Simulation summary

C8H4CaO4 in P21/c by r2SCAN+rVV10 → hole effective mass along [010] 9.5 m₀, hole mass along an axis tilted 18° from [10−1] 12 m₀, hole mass along an axis tilted 2° from [101] 19 m₀
Pa1 S8 Sc3 Tl3 in R-3m by r2SCAN+rVV10 → effective mass of holes in the a–b plane 19 m₀, hole mass parallel to the c-axis 14 m₀
TaF5 (tantalum pentafluoride) in C2/m by r2SCAN+rVV10 → hole mass along an axis tilted 5° from [10−1] 14 m₀, hole effective mass at 20° from the normal to the ab plane 34 m₀
Cd1 Cl6 Na1 V1 in P-31c by r2SCAN+U+rVV10 → effective mass of holes in the a–b plane 8.5 m₀
Ag1 Cs2 O4 Pt1 in Amm2 by r²SCAN → hole effective mass along [100] 8.8 m₀, hole effective mass along [010] 16 m₀, hole mass parallel to the c-axis 18 m₀
Fr4 O5 Rh1 in I4 by r²SCAN → effective mass of holes in the a–b plane 19 m₀, hole mass parallel to the c-axis 43 m₀
Br4 F2 Rb2 Ta1 in C2/m by r2SCAN+rVV10 → hole effective mass along [010] 17 m₀, hole effective mass at 2° from the normal to the ab plane 18 m₀
Ga2 I6 Pb1 in R3 by r2SCAN+rVV10 → effective mass of holes in the a–b plane 2.2 m₀, hole mass parallel to the c-axis 0.72 m₀
Mn2 O9 Sr3 Ti1 in P-3m1 by r2SCAN+U → effective mass of holes in the a–b plane 1.9 m₀, hole mass parallel to the c-axis 1.9 m₀
Na8PbO6 in R-3 by r²SCAN → effective mass of holes in the a–b plane 10 m₀, hole mass parallel to the c-axis 14 m₀
Ba2 I1 Sb1 in R-3m by r2SCAN+rVV10 → effective mass of holes in the a–b plane 1.9 m₀, hole mass parallel to the c-axis 3.6 m₀
NaSeBr4 in P-1 by r2SCAN+rVV10 → hole effective mass along [100] 0.14 m₀, effective mass of holes at 10° to the b-axis 2.3 m₀, hole effective mass at 2° from the normal to the ab plane 34 m₀
C14H12BrNO in P21 by r2SCAN+rVV10 → effective hole mass along a direction 2° from the a axis 3.9 m₀, hole effective mass at 2° from the normal to the ab plane 5.7 m₀, hole effective mass along [010] 6.3 m₀
VOBr (vanadium(III) oxybromide) in Pmmn by r2SCAN+U+rVV10 → hole effective mass along [010] 2.1 m₀, hole effective mass along [100] 2.5 m₀, hole mass parallel to the c-axis 35 m₀
LiBaLaS3 in Pnma by r2SCAN+rVV10 → hole effective mass along [100] 1.1 m₀, hole mass parallel to the c-axis 1.3 m₀, hole effective mass along [010] 1.8 m₀
Ca3Ga2Ge4O14 (calcium gallogermanate) in C2 by r²SCAN → effective mass of holes at 24° to the c-axis 6.6 m₀, hole mass along an axis tilted 6° from [101] 9.5 m₀, hole effective mass along [010] 16 m₀
marcasite-type osmium diantimonide by r²SCAN → hole effective mass along [100] 0.39 m₀, hole effective mass along [010] 0.50 m₀, hole mass parallel to the c-axis 0.82 m₀
Ga1 Ni2 Sb1 Ti2 in I-42d by r²SCAN → effective mass of holes in the a–b plane 1.5 m₀, hole mass parallel to the c-axis 1.5 m₀
Au1 Rh1 S2 in R-3m by r²SCAN → effective mass of holes in the a–b plane 1.7 m₀, hole mass parallel to the c-axis 0.47 m₀
Ca1 O6 Ru1 Sr1 Y1 in Pc by r²SCAN → hole effective mass at 11° from the normal to the ab plane 11 m₀, effective hole mass along a direction 11° from the a axis 19 m₀, hole effective mass along [010] 22 m₀
Mn1 O7 P2 in P21/c by r2SCAN+U → hole effective mass at 8° from the normal to the ab plane 2.8 m₀, effective hole mass along a direction 8° from the a axis 13 m₀, hole effective mass along [010] 15 m₀
Na2PmYTe4 in P2/m by r2SCAN+rVV10 → hole effective mass along [100] 0.40 m₀, hole effective mass along [010] 0.42 m₀, effective mass of holes along c* 2.1 m₀
plumboselite (Pb3O2(SeO3)) by r2SCAN+rVV10 → hole effective mass along [010] 0.97 m₀, hole effective mass along [100] 2.8 m₀, hole mass parallel to the c-axis 7.2 m₀
C6H4CuN5 in P-1 by r2SCAN+rVV10 → hole eff. mass (25° from bc-plane normal) 4.5 m₀, hole mass along an axis tilted 7° from [1−11] 9.4 m₀